Ga₂RuNiSc₂ [#51], (1,1) superlattice by HSE06 hybrid DFT → mean atomic volume 15.8 Å³/atom